Calculated properties

Calculations on the lutetium silicide Lu5Si3 (P63/mcm) with r2SCAN yield an E_f of -0.76 eV/atom.

With r²SCAN+rVV10, we obtain for ScCdIn2 intermetallic (P4/mmm) a volume per atom of 21.6 Å^3/atom.

With r2SCAN, we obtain for CaGeN (P4/nmm) a density of 4.42 g/cm^3, a decomposition energy (negative if stable) of 33 meV/atom, a cohesive energy of 4.36 eV/atom and a DOS at E_F of 0.17 per eV per atom.

Calculations on Hf2ZnAl3 intermetallic (R-3m) with r2SCAN yield a density of 8.33 g/cm^3, a decomposition energy (negative if stable) of -27 meV/atom, a cohesive energy of 4.69 eV/atom and a DOS at E_F of 0.33 per eV per atom.